Computed values

r2SCAN+rVV10 run on CsRbCu2O2 in Amm2 finished: crystal density = 4.33 g/cm^3, energy relative to competing phases = 17 meV atom⁻¹, cohesive energy of the solid = 3.66 eV per atom
r2SCAN+rVV10 run on LuSiI in P-3m1 finished: crystal density = 6.99 g/cm^3, energy relative to competing phases = 41 meV atom⁻¹, cohesive energy of the solid = 4.66 eV per atom, electronic DOS g(E_F) = 0.25 per eV per atom
r2SCAN run on LuNiIrB2 in I-4m2 finished: crystal density = 12.58 g/cm^3, cohesive energy of the solid = 6.38 eV per atom, electronic DOS g(E_F) = 0.32 per eV per atom
r2SCAN run on Ti5C3N2 in R-3m finished: crystal density = 5.11 g/cm^3, energy relative to competing phases = 5 meV atom⁻¹, cohesive energy of the solid = 6.98 eV per atom, electronic DOS g(E_F) = 0.27 per eV per atom
r2SCAN run on niobium(IV) carbide (NbC) in P63/mmc finished: crystal density = 7.62 g/cm^3, cohesive energy of the solid = 7.59 eV per atom, electronic DOS g(E_F) = 0.353 per eV per atom; vs experiment: NbC (B1, Fm-3m): cohesive energy = 1570 kJ/mol, or 8.136 eV per atom; NbC (fcc, Fm-3m): density = 7.8 g/cm³ (pyrolytic deposit)
vdW-DF-cx run on AgAuBr2Cl2 in C2/c finished: crystal density = 5.80 g/cm^3, energy relative to competing phases = -2 meV atom⁻¹
r2SCAN+rVV10 run on CsW2S4 in P-1, no spin finished: crystal density = 6.52 g/cm^3, cohesive energy of the solid = 5.27 eV per atom
r2SCAN+rVV10 run on Sr3PtZn2Ge3 in P-6m2 finished: crystal density = 6.16 g/cm^3, cohesive energy of the solid = 3.76 eV per atom, electronic DOS g(E_F) = 0.556 per eV per atom